DFT results

| Formula | System | Method | Remark | Infrared intensity per cell for polarization perpendicular to the surface [km/mol] |
|---|---|---|---|---|
| amorphous SiO2 slab bearing 4.1 OH per square nanometer of surface | band of the antisymmetric C-H stretch of CH3 bonded to N (the higher in wavenumber of 2 such; one mode per cell) at the reacting site after the step (O)2Hf(NEtMe)2* + H2O → (O)2Hf(NEtMe)(OH)* + HNEtMe (earlier: Hf(NEtMe)4 binds at O-H and loses NEtMe as HNEtMe, then the grafted group loses NEtMe as HNEtMe to another O-H), lateral cell size 1.5 nm² | r2SCAN+rVV10 | not checked against measurements; one small patch, and a learned potential made the glass; the product may have lower forms | 0.1 |